Computed values

At the HSE06 level, Si on As's site next to a vacancy of Ga in zinc-blende GaAs [F-43m] (charge -1, spin 1/2, about Cs symmetry, nucleus: As with 4 Ga at 2.45 to 2.47 Å, 4.0 Å from the atom with the most spin) (remark: this charge is never the stable one; the isotropic part lacks core polarization; in a test radical the isotropic part was over 25% off the all-electron value) shows a ⁷⁵As isotropic hfcc of 34.7 MHz and an axial hyperfine interaction parameter b for ⁷⁵As (where A∥ = a + 2b) of 15.0 MHz.